{"compound": "a free-standing (101) film of 4 cation layers cut from polar orthorhombic (Pca21) HfO2", "system": "polar axis c, 1×2 cell, with 1 × (O²⁻ added on the positive face and O²⁻ taken off on the negative face) per 73 Å² cell", "method": "one-shot HSE06 on r²SCAN+rVV10 orbitals and geometries", "remark": "this method missed its lab check; it may have no barrier to the lower form; only metastable; the k-mesh can miss a band edge", "IE from the bulk valence band edge (P⁺ face) [eV]": 7.78, "depth of the bulk valence band maximum below the vacuum level of the negative polar face [eV]": 7.80}
{"compound": "the gas-phase dissociation MoPhF5 → MoF5 + Ph", "method": "PBE0-D3(BJ)//ωB97X-D3(BJ)", "remark": "not checked against measurements", "0 K bond dissociation energy [eV]": 1.40}
{"compound": "(101) surface of α-cristobalite SiO2 with an areal chlorine density of 4.9 nm⁻²", "system": "reaction aniline → NHPh* + H* (by N-H scission, opening one of the surface's Si-O bonds), 1.63 nm² periodic slab model", "method": "r²SCAN+rVV10", "remark": "not checked against measurements", "E(adsorbed products) − E(separated reactants) [eV]": 0.72}
{"compound": "InGaZnO4 (amorphous, quench rate = 270 K/ps)", "system": "In atom (neighbours O at 2.12, 2.21, 2.22, 2.25 and 2.46 Å; H at 1.79 Å; nearest metal Ga at 3.09 Å; 1.79 Å from the defect) at an O vacancy holding two H (charge 0; as two H on metals; the missing O was bonded to 2 In, 1 Ga and 1 Zn; nearest metals Ga at 1.8 Å, In at 2.2 Å, In at 2.3 Å, Zn at 2.3 Å and In at 3.6 Å)", "method": "HSE06 ΔSCF on r²SCAN geometries", "remark": "not checked against measurements; a learned potential made the glass", "EB(In 3d) − ⟨EB(In 3d, defect-free film)⟩ [eV]": -0.54}